DFT results

zinc manganese oxide (ZnMn₂O₄) (I4₁/amd) | BEEF-vdW (remark: in its own antiferromagnetic order) | net magnetic moment 0.00 μB/atom
orthorhombic gadolinium ferrite | PBE+U | bulk modulus 168 GPa; vs experiment: bulk modulus = 182 GPa (GdFeO3-type perovskite, isothermal, from high-pressure compression)